Simulation summary

PBE0 predicts that ordered Sc$_{0.5}$In$_{0.5}$N in #156 has a computed E$_{gap}$ of 3.11 eV.
WC predicts that Ga6As3PSb2 in P1 (+1.5% biaxial strain in the (001) plane) (remark: doubtful: the gap is so narrow that the bands may be crossed or inverted) has a computed E$_{gap}$ of 0.05 eV.